Simulation summary

clean, distorted cubic TaN(100) surface, Hf atom (bonded to 4 Cl, and to N of the surface) of intact adsorbed HfCl4, coverage 0.65 per nm² / r2SCAN ΔSCF on r2SCAN+rVV10 geometries (remark: its lab check passed, but had no case like this; the thin slab distorts; the surface is metastable, as it has a lower form; the slab is probably too thin, so it may be 0.4 eV off; its calibration, in a metal, may not carry over; less sure for a transition metal in a compound) / Hf 4f7/2 BE (vs. EF, one-point calibration to experiment) 15.65 eV